Calculated properties

When the solute element Au at the (111)-oriented free surface of cubic Cu (space group Fm-3m) (Au_ad bound to the close-packed B-step with a triangular microfacet, one adatom per 7.6 Å step length, non-reconstructed (332) vicinal slab, 11.7 Å terraces) is calculated with DFT-PBEsol, the vertical distance above the unrelaxed step edge is -0.01 Å, the lateral position relative to the bulk-terminated step edge (lower-terrace side positive) is 2.16 Å and the shortest Au-Cu interatomic distance is 2.54 Å.
When the solute element Si at the (111)-oriented free surface of cubic Ir (space group Fm-3m) (Si dopant occupying a step-edge Ir lattice site, one dopant per 8.1 Å step length, non-reconstructed (332) vicinal slab, 12.5 Å terraces, close-packed B-step with a triangular microfacet) is calculated with DFT-PBEsol, the vertical distance above the unrelaxed step edge is -0.21 Å, the lateral position relative to the bulk-terminated step edge (lower-terrace side positive) is -0.24 Å and the shortest Si-Ir interatomic distance is 2.45 Å.
We ran DFT-PBEsol on the solute Mo on the (110) surface of W (space group Im-3m) (unreconstructed, with the step along [1-11], on the vicinal (5 4 -1) surface with terraces 11.6 Å wide, one Mo per 8.2 Å of step, with Mo attached to the step as an adatom) and found that its vertical distance above the unrelaxed step edge is -0.29 Å, its lateral position relative to the bulk-terminated step edge (lower-terrace side positive) is 2.43 Å and its shortest Mo-W interatomic distance is 2.42 Å.
We ran DFT-PBEsol on the solute Cu on the (111) surface of Co (space group Fm-3m) (unreconstructed, with the B step (close-packed, with a triangular microfacet), on the vicinal (332) surface with terraces 11.3 Å wide, one Cu per 7.3 Å of step, with Cu in place of a top-layer Co atom at the step's foot) and found that its vertical distance above the unrelaxed step edge is -1.95 Å, its lateral position relative to the bulk-terminated step edge (lower-terrace side positive) is 0.77 Å and its shortest Cu-Co interatomic distance is 2.41 Å.